formula, symmetry, system, functional, remark, energy relative to the Cm order with 54% unlike pairs [meV/atom]
YSc2GaN4, P1, P1 order with 54% unlike pairs, r²SCANh, doubtful: it includes the strain energy of another functional's geometry, 18.93
In8P3Sb5, Cm, "Cm ordering, 46% unlike pairs", DFT (r2SCAN), -, 15.66